r²SCAN run on CrB-type BMn, (100) surface plane, 8.7 Å thick film finished: mean distance to the nearest neighbour = 1.960 Å, distance between the film's outermost nuclei = 7.556 Å, shortest distance between two atoms = 1.696 Å
r²SCAN run on V7Pt in I4/mmm, (100) surface, 8.4 Å film finished: mean distance to the nearest neighbour = 2.496 Å, distance between the film's outermost nuclei = 6.302 Å, shortest distance between two atoms = 2.438 Å
HSE06 run on wurtzite-derived Mg2N3Sb, (100) surface plane, 15.4 Å thick film finished: mean distance to the nearest neighbour = 1.990 Å, distance between the film's outermost nuclei = 13.54 Å, shortest distance between two atoms = 1.933 Å
r²SCAN run on IrAuSn4 in P4/mmm, (101) surface, 15.0 Å film finished: mean distance to the nearest neighbour = 2.756 Å, distance between the film's outermost nuclei = 13.30 Å, shortest distance between two atoms = 2.637 Å